Calculated properties

o-HfO2 [No. 29], Ta dopant on a Hf site, overall spin moment 1 μB when the defect charge is 0, 2 μB when it is -1
functional: HISS
remark: this method missed its lab check
acceptor ionization energy (0/1-): 5.82 eV
(0/1-) acceptor level below the conduction band: 1.15 eV

β-Si3N4, Mn dopant on a Si site, overall spin moment 2 μB when the defect charge is +1, 3 μB when it is 0
functional: HISS
remark: this method missed its lab check
(1+/0) donor level above the valence band: 0.69 eV
donor ionization energy (1+/0): 5.94 eV